DFT results

LiNi<sub>6</sub>P<sub>4</sub> (P-6m2, no. 187); DFT-LDA; ΔH<sub>f</sub>: -0.65 eV atom⁻¹
PtNiAl<sub>3</sub> (P3m1, no. 156); PET-OMat-S (machine-learned potential); volume per atom: 15.1 A^3/atom